First-principles data

| Crystal | Space group | System | Method | Remark | net magnetic moment μ [μ_B/atom] |
|---|---|---|---|---|---|
| VF3 | Pm-3m | spins 90° spiral | r2SCAN | - | 0.00 |
| Fe3Ru2Pt4Ni3 | No. 10 | - | r2SCAN | not the ground state | 1.33 |
| OsInO4 | No. 14 | - | mTASK | - | 0.48 |
| GdCoPb5 | P4/mmm | +2% biaxial strain in the (001) plane, other dimensions held | HISS | - | 1.29 |
| Ba2FePtO6 | No. 225 | - | MS2 | - | 0.60 |
| Fe3GaC2 | No. 194 | - | HISS | - | 1.12 |
| PrAg2Ga2 | No. 139 | - | PBEsol | - | 0.47 |
| Co3Ni7 | No. 38 | - | rMS-RPBEl | - | 1.01 |
| C14H16Cu2N8S4 | No. 2 | at p = 0.5 GPa | HLE16 | - | 0.05 |
| Au4MnSe4 | No. 121 | lattice parameters set to Au4MnTe4 values | HSE06 | - | 0.37 |
| VCd12 | No. 204 | - | PBEsol | - | 0.20 |
| Mn4Ru8SbAs3 | No. 221 | -2.25% strain along the [001] axis, no transverse cell relaxation | r2SCAN | - | 1.01 |
| MnAlSn | No. 129 | moments aligned in the same direction | HSE06 | - | 1.04 |
| Hf3Mn4Al | No. 166 | - | v2-sregTM | - | 0.62 |
| Gd3NbO7 | C2221 | - | PBEsol | - | 1.91 |
| Pt3Ni3Zn2 | No. 47 | - | r2SCAN | - | 0.32 |